[r2SCAN shifted to the HSE06 gap] Ca₃ThZr₂N₆ [No. 12]: refractive index at 589 nm nearly normal to the ab plane = 2.97, b-axis refractive index at 589 nm = 3.24, principal refractive index at 589 nm (4° from a) = 3.25
[HSE] CdBeSe₂ [No. 8]: calculated band-gap energy = 2.46 eV